crystal  space group  theory  net magnetic moment (non-collinear calculation) [μB per formula unit]
BaHg3Sc2Os2O12  Pn-3  r2SCAN+rVV10, by a search for non-collinear orders  0.00